Computed values

La2CoCuC (space group P4/mmm) was studied in r2SCAN meta-GGA, where its interband ε2 (0.5 eV) equals 70, its interband ε2 (0.75 eV) equals 26, its interband ε2 (1 eV) equals 23, its interband ε2 (1.25 eV) equals 24, its interband ε2 (1.5 eV) equals 23 and its interband ε2 (2 eV) equals 18. Pd6AlGe (space group P4/mmm) was studied in r2SCAN meta-GGA, where its interband ε2 (0.5 eV) equals 30, its interband ε2 (0.75 eV) equals 35, its interband ε2 (1 eV) equals 31, its interband ε2 (1.25 eV) equals 38, its interband ε2 (1.5 eV) equals 39 and its interband ε2 (2 eV) equals 36. ErSi (space group Cmcm) was studied in r2SCAN meta-GGA, where its interband ε2 (0.5 eV) equals 9.9, its interband ε2 (0.75 eV) equals 20, its interband ε2 (1 eV) equals 19, its interband ε2 (1.25 eV) equals 15, its interband ε2 (1.5 eV) equals 12 and its interband ε2 (2 eV) equals 14. ScHf<sub>3</sub>Ir<sub>2</sub> (space group Pmc2<sub>1</sub>) was studied in r2SCAN meta-GGA, where its interband ε2 (3 eV) equals 13 and its interband ε2 (5 eV) equals 12. YPd<sub>2</sub>Zn<sub>2</sub> (space group P2<sub>1</sub>/m) was studied in r2SCAN meta-GGA, where its interband ε2 (3 eV) equals 9.8 and its interband ε2 (5 eV) equals 6.4. Sr<sub>3</sub>Mg<sub>2</sub>Al<sub>9</sub> (space group Immm) was studied in r2SCAN meta-GGA, where its interband ε2 (3 eV) equals 16 and its interband ε2 (5 eV) equals 3.2. Within r2SCAN meta-GGA, WRh5Ga4 (space group P4/mmm) is found to have an interband ε2 (0.5 eV) of 49, an interband ε2 (0.75 eV) of 38, an interband ε2 (1 eV) of 34, an interband ε2 (1.25 eV) of 29, an interband ε2 (1.5 eV) of 25 and an interband ε2 (2 eV) of 19. Within r2SCAN meta-GGA, ZrNb<sub>2</sub>Ge<sub>2</sub> (space group P4/mbm) is found to have an interband ε2 (0.5 eV) of 54, an interband ε2 (0.75 eV) of 53, an interband ε2 (1 eV) of 42, an interband ε2 (1.25 eV) of 35, an interband ε2 (1.5 eV) of 27 and an interband ε2 (2 eV) of 23. Within r2SCAN meta-GGA, HfNiZnAl (space group F-43m) is found to have an interband ε2 (0.5 eV) of 0.02, an interband ε2 (0.75 eV) of 0.60, an interband ε2 (1 eV) of 14, an interband ε2 (1.25 eV) of 26, an interband ε2 (1.5 eV) of 29 and an interband ε2 (2 eV) of 15. Pd<sub>9</sub>InSn<sub>2</sub> (space group P4/mmm) was studied in r2SCAN meta-GGA, where its interband ε2 (3 eV) equals 11 and its interband ε2 (5 eV) equals 5.1. La6Co2In (space group C2/m) was studied in r2SCAN meta-GGA, where its interband ε2 (3 eV) equals 13 and its interband ε2 (5 eV) equals 5.8. Ca<sub>2</sub>Cu<sub>15</sub>Ag<sub>2</sub> (space group R-3m) was studied in r2SCAN meta-GGA, where its interband ε2 (3 eV) equals 8.3 and its interband ε2 (5 eV) equals 4.3. Pr<sub>5</sub>Ge<sub>3</sub>C (space group P6<sub>3</sub>/mcm) was studied in r2SCAN meta-GGA, where its interband ε2 (0.5 eV) equals 31, its interband ε2 (0.75 eV) equals 26, its interband ε2 (1 eV) equals 25, its interband ε2 (1.25 eV) equals 19, its interband ε2 (1.5 eV) equals 16 and its interband ε2 (2 eV) equals 15. Within r2SCAN meta-GGA, LaRhPtGa2 (space group P4/nmm) is found to have an interband ε2 (0.5 eV) of 67, an interband ε2 (0.75 eV) of 46, an interband ε2 (1 eV) of 32, an interband ε2 (1.25 eV) of 21, an interband ε2 (1.5 eV) of 16 and an interband ε2 (2 eV) of 14. La<sub>5</sub>TaN<sub>6</sub> (space group C2/m) was studied in r2SCAN meta-GGA, where its interband ε2 (3 eV) equals 4.7 and its interband ε2 (5 eV) equals 9.1. HfZr2Ga (space group P4/mmm) was studied in r2SCAN meta-GGA, where its interband ε2 (0.5 eV) equals 66, its interband ε2 (0.75 eV) equals 60, its interband ε2 (1 eV) equals 57, its interband ε2 (1.25 eV) equals 39, its interband ε2 (1.5 eV) equals 32 and its interband ε2 (2 eV) equals 22. CoGa3 (space group P42/mnm) was studied in r2SCAN meta-GGA, where its interband ε2 (0.5 eV) equals 67, its interband ε2 (0.75 eV) equals 29, its interband ε2 (1 eV) equals 18, its interband ε2 (1.25 eV) equals 11, its interband ε2 (1.5 eV) equals 13 and its interband ε2 (2 eV) equals 16. Within r2SCAN meta-GGA, Mg<sub>2</sub>TiIn<sub>4</sub> (space group I4/mmm) is found to have an interband ε2 (0.5 eV) of 15, an interband ε2 (0.75 eV) of 22, an interband ε2 (1 eV) of 26, an interband ε2 (1.25 eV) of 34, an interband ε2 (1.5 eV) of 33 and an interband ε2 (2 eV) of 32. Within r2SCAN meta-GGA, Ba<sub>2</sub>SrPt<sub>9</sub> (space group R-3m) is found to have an interband ε2 (3 eV) of 12 and an interband ε2 (5 eV) of 6.0. Within r2SCAN meta-GGA, YIn (space group Cmcm) is found to have an interband ε2 (3 eV) of 9.7 and an interband ε2 (5 eV) of 11. LaPd<sub>3</sub>Al<sub>2</sub> (space group P6/mmm) was studied in r2SCAN meta-GGA, where its interband ε2 (0.5 eV) equals 48, its interband ε2 (0.75 eV) equals 29, its interband ε2 (1 eV) equals 31, its interband ε2 (1.25 eV) equals 21, its interband ε2 (1.5 eV) equals 16 and its interband ε2 (2 eV) equals 12. LaRhC<sub>2</sub> (space group Amm2) was studied in r2SCAN meta-GGA, where its interband ε2 (3 eV) equals 12 and its interband ε2 (5 eV) equals 6.3. Within r2SCAN meta-GGA, Ba2Pd4Zn3In (space group P-4m2) is found to have an interband ε2 (0.5 eV) of 88, an interband ε2 (0.75 eV) of 47, an interband ε2 (1 eV) of 32, an interband ε2 (1.25 eV) of 24, an interband ε2 (1.5 eV) of 22 and an interband ε2 (2 eV) of 12. GdPdP (space group P63/mmc) was studied in r2SCAN meta-GGA, where its interband ε2 (3 eV) equals 11 and its interband ε2 (5 eV) equals 7.8.